Calculated properties

- MnP-type PdSi [Pnma]: GGA-PBE total DOS at the Fermi energy 0.263 states/eV per atom
- RuNiGe2 [P21, #4], (100)-oriented surface, 4.8 Å thin film: r2SCAN+rVV10 total DOS at the Fermi energy 0.405 states/eV per atom
- RuCo2 [P-3m1, #164], (0001)-oriented surface, 18.3 Å thin film: GGA-PBEsol (remark: not the ground state) total DOS at the Fermi energy 1.384 states/eV per atom, spin polarisation of the electronic states near the Fermi level -24.00 %, largest on-site spin moment 1.476 Bohr magnetons
- PtNiGe2 [Pmn21, #31], (100)-oriented surface, 7.3 Å thin film: GGA-PBE total DOS at the Fermi energy 0.460 states/eV per atom
- BaSi [Cmcm], (001) surface, 10.2 Å film: GGA-PBEsol total DOS at the Fermi energy 0.669 states/eV per atom
- NiSi2 [Fm-3m, #225], (111)-oriented surface, 15.6 Å thin film: GGA-PBE total DOS at the Fermi energy 0.339 states/eV per atom
- TaMo [Cmmm, #65], (100)-oriented surface, 11.3 Å thin film: GGA-PBE total DOS at the Fermi energy 1.126 states/eV per atom
- VSeTe [P-3m1], sheet, 3 layers: r²SCAN total DOS at the Fermi energy 0.110 states/eV per atom, spin polarisation of the electronic states near the Fermi level 7.15 %, largest on-site spin moment 1.109 Bohr magnetons
- CoNiB2 [Pmn21]: RPBE total DOS at the Fermi energy 0.432 states/eV per atom
- Si2CGe [R3m, #160], (11-20)-oriented surface, 10.1 Å thin film: r²SCAN (remark: doubtful: the cells may differ in a second way, such as a distortion that only some of them made, so their differences needn't come from the stated change) total DOS at the Fermi energy 0.190 states/eV per atom
- TiSi2 [Immm, #71], (010)-oriented surface, 5.1 Å thin film: GGA-PBEsol total DOS at the Fermi energy 0.850 states/eV per atom
- bcc W, (111)-oriented surface, 10.1 Å thin film: GGA-PBE total DOS at the Fermi energy 0.646 states/eV per atom